- B2 CaCd (space group Pm-3m): r2SCAN meta-GGA EPC constant λ 0.353, electronic MFP λe (T = 300 K) 10.05 nm
- C15 ZrZn2, uniaxial [001] strain of -3%: DFT (PBEsol) (remark: doubtful: the k-mesh, or the interpolation on it, may be too coarse) EPC constant λ 0.718
- ZrW2 (space group Fd-3m): DFT (PBEsol) EPC constant λ 0.217, electronic MFP λe (T = 300 K) 14.01 nm
- SrCd (space group Pm-3m): DFT (PBEsol) EPC constant λ 0.343, electronic MFP λe (T = 300 K) 7.947 nm